Calculated properties

Compound  Symmetry  System  Method  Remark  Result
first transition state in the aqueous cleavage of the B-F bond of [B(OH)3-F]⁻ by water (helped by HF)  -  3 further explicit waters, etchant at 1 mol/L, dissociative path; at this point: B-F breaks and H transfer  ωB97M-V/SMD//B3LYP-D4  -  B–F(leaving group) Wiberg bond index 0.26; central B atomic charge (IAO) 0.94 e; IAO charge on the leaving F -0.62 e
BH3 adsorbed on bare NiAl(110)  -  coverage 1.08 per nm², intact  r2SCAN+rVV10  this method missed its lab check; counts from the monomer, though the vapour can be largely dimers  ΔE$_{ads}$ (negative means binding) -1.86 eV
Si(100)-(2×1):Cl with one Cl per dimer atom  -  etch step (*Si)2(*SiCl)SiCl + HF(g) → (*Si)2SiClF + *SiHCl (HF breaking the Si-Si dimer bond), periodic slab with a lateral area of 1.18 nm²  RPBE//r2SCAN+rVV10  not checked against measurements  binding energy of the reactant to the surface (negative if bound) 0.02 eV; reaction energy from separated reactants to product 0.21 eV
electron-impact fragmentation of GeF$_3$Cl gas into the cation GeF$_3$⁺ and the atomic anion Cl⁻  -  -  PBE0-D3(BJ)//ωB97X-D3(BJ)  not checked against measurements  thermochemical threshold at 0 K 10.56 eV
CO on Al/Sc-terminated Al$_3$Sc(111)  -  -  detailed balance with unit sticking on r2SCAN+rVV10//rev-vdW-DF2  the same calculation in rev-vdW-DF2 missed its lab check on binding energies; some starts fell apart, so it may be short-lived  log10(k$_d$/s⁻¹) for desorption at 200 °C 3.7; log10(k$_d$/s⁻¹) for desorption at 300 °C 5.7; log10(k$_d$/s⁻¹) for desorption at 400 °C 7.0
interstitial Al solute atom in hydrogenated amorphous silicon carbonitride SiCN:H (21% H)  -  total charge +3, E$_F$ halfway between the band edges, sample mean over cells with the metal at each cell's lowest-energy site  HSE06 on r2SCAN geometries  not checked against measurements; the glass is a bond-switching model; the guest binds to a flaw of the glass in some cells  dissolution energy with respect to a free Al atom -2.40 eV
gaseous SnHEt2  -  name: diethylhydridotin  ωB97X-D3(BJ)  -  center–ligand internuclear distance R(Sn–H) 1.731 Å; center–ligand internuclear distance R(Sn–C) 2.159 Å; carbon–tin–carbon angle 107 °; ∠C–Sn–H 108 °
Ag3BO3  R32  r2SCAN structure  LAK  its Fermi surface is small, so slight doping could change this greatly; the lattice has imaginary phonons at 295 K in one or more functionals  average carrier speed at the Fermi level 3.71 ×10⁵ m/s
a 3-atom Pt cluster on a free monolayer of MoS2, with one top S in 16 missing  -  lowest form found, unreacted with the surface  r2SCAN+rVV10  this method missed its lab check  formation energy per atom with respect to bulk metal 1.47 eV; E$_b$/n relative to isolated gas-phase atoms (positive = bound) 4.64 eV
freestanding WSe$_2$ monolayer with adsorbed ZrCl$_4$  -  coverage 0.66 × 10¹⁴ cm⁻², molecular state  HSE06-D3//r2SCAN+rVV10  not checked against measurements  ΔE$_{ads}$ (negative means binding) -0.85 eV
gaseous Zn(C2H5)2  -  -  ωB97X-D3(BJ)  -  dipole moment 0.13 D
the reaction SiH2Cl* → SiHCl* + H* on Mo/Si-terminated tetragonal MoSi2(110)  -  -  rev-vdW-DF2  -  r(Si···H) of the scissile bond in the transition structure 2.83 Å; ν‡ (magnitude of the imaginary frequency, fixed slab) 10 cm⁻¹; q$_{Bader}$(ads) at the TS -0.56 e; change in forward activation energy on including zero-point energy -0.07 eV
O vacancy holding one H in amorphous In-Ga-Sn-Zn oxide (In:Ga:Sn:Zn = 2:1:1:2)  -  one H–Zn bond (1.80 Å) and one H–Sn bond (1.83 Å), first O neighbour of H at 2.38 Å, defect in the -1 charge state  r2SCAN  a learned potential made the glass; this method's wavenumbers just missed their lab check  maximum harmonic vibrational wavenumber of H 1644 cm⁻¹; Bader charge on H -0.46 e
substitutional W atom in the topmost atomic layer of the stepped Rh(211) surface  -  -  BEEF-vdW on rescaled rev-vdW-DF2 geometries  the same calculation in rev-vdW-DF2 missed its lab check on pure metals  E$_{sub}$ (W replacing Rh, solid W and Rh as references) 0.14 eV; segregation energy ΔE$_{seg}$ referenced to a like site 4.5 Å beneath the surface (negative values favour this site) 1.00 eV
amorphous Si3N4 with 4.3 NH2 and 4.3 NH per nm²  -  reaction [C11H19O2]* + MoO2Cl2 → Cl* + [C11H19O2]MoO2Cl at a full inhibitor layer of 2,2,6,6-tetramethyl-3,5-heptanedione (enol) (bound by Hthd + NH2* → C11H19O2* + NH3; 1.7 per nm²), less one molecule per cell,, 1.16 nm² cell, gas at 10 Pa  transition-state theory on HSE06-D3(BJ)//r2SCAN+rVV10  not checked against measurements; its edge-sharing tetrahedra may be unusually reactive; one patch of a glass that a learned potential made; the reference layer relaxed to a lower form; the slab has a lower form; with estimated vibrations  log k (base 10, k in s⁻¹) for the surface reaction from the adsorbed state at 400 °C -10.3
Si3Ge (P-4m2) with Te on 4.17% of the Si sites (1.5×10²¹ cm⁻³)  -  ordered alloy, periodic array of neutral dopants, site beside 2 Si and 2 Ge, at the undoped r2SCAN lattice, site symmetry mm2, no spin-orbit coupling  r2SCAN  not checked against measurements; another form is close in energy, and other methods may prefer it  host-core-aligned shift of the valence band maximum (VBM) with doping -0.192 eV; unfolded spectral weight of the valence band maximum 92 %; tellurium character of the valence band edge 5.7 %; change in CBM energy due to doping, with the host atom cores as reference -0.121 eV; fraction of spectral weight preserved at the conduction band edge 89 %; fraction of the conduction band edge state on tellurium 3.9 %